RhBe3Zn2 in #166 was studied in r²SCAN, where its volume per atom equals 11.1 Å³ per atom.
Rb3AgPdO4 in #63 was studied in HSE06, where its calculated band gap equals 2.08 eV.
ordered BaCd0.5Zn0.5 in #225 was studied in r2SCAN+rVV10, where its volume per atom equals 35.1 Å³ per atom.
Within r²SCAN, Li2TlLuO4 in P21/m is found to have a static dielectric constant of 15.4.
SrSbS2Cl in Pnma was studied in r²SCAN, where its density equals 3.82 g cm⁻³, its energy relative to competing phases equals 36 meV/atom and its atomisation energy per atom equals 3.79 eV per atom.
Na5Ca2Al(PO4)4 in #9 was studied in r2SCAN, of the electrons alone, at long wavelengths, where its refractive index equals 1.563 and its birefringence δ equals 0.017.
Li5Nd9Ti16O48 in Pm was studied in r²SCAN (remark: without LO-TO splitting), where its highest optical phonon frequency at Γ equals 847 cm⁻¹.
Within r2SCAN+rVV10, Ta2Co in I4/mcm is found to have an electric field gradient Vzz at the Ta site of 12.28 10²¹ V/m², an EFG asymmetry parameter η at Ta of 0.35, a ¹⁸¹Ta NQR transition frequency ν(±5/2 ↔ ±7/2) of 199.12 MHz and a ¹⁸¹Ta quadrupolar coupling constant CQ of 941.09 MHz.
PbSnS2 in #26 was studied in rev-vdW-DF2, where its net spin moment equals 0.00 μ_B/atom.
Within HSE06, K2Mg(TeO3)2 in #166 is found to have a calculated minimum direct band gap of 5.12 eV.
Within r²SCAN, Nb3As in #82 is found to have a √⟨v_F²⟩ of 1.79 10⁵ m/s.
BaCa(CO3)2 in P21/m was studied in r²SCAN, where its calculated minimum direct band gap equals 5.44 eV.
Within r²SCAN, TiNb11CuSn3 in #25 is found to have a volume per atom of 18.1 Å³ per atom.
Within r²SCAN, HfNbS4 in #10 is found to have a density of 5.08 g cm⁻³, an energy relative to competing phases of 66 meV/atom, an atomisation energy per atom of 5.54 eV per atom and a Fermi-level density of states of 0.40 per eV per atom.
Within Boltzmann equation in PET-MAD, on a structure that the potential relaxed and DFT didn't, CsYAs4O12 in P-31m (temperature: 300) is found to have a directionally averaged lattice contribution to the thermal conductivity at 300 K (MLFF + BTE) of 6.86 W/m-K, a MLIP-BTE lattice thermal conductivity κL in the best-conducting direction at 300 K of 9.57 W/m-K, a lowest directional lattice thermal conductivity at 300 K from the Boltzmann transport equation with a machine-learning interatomic potential of 1.43 W/m-K, a lattice thermal conductivity anisotropy ratio κ_max/κ_min at 300 K (BTE, machine-learned potential) of 6.68, an orientation-averaged phonon thermal conductivity at 300 K excluding phonon-isotope scattering (BTE with MLIP force constants) of 6.86 W/m-K and a mean relative phonon linewidth at 300 K (BTE, machine-learning potential) of 1.2 %.
Within r²SCAN, CsBrCl4 in C2/m is found to have a net spin moment of 0.00 μ_B/atom.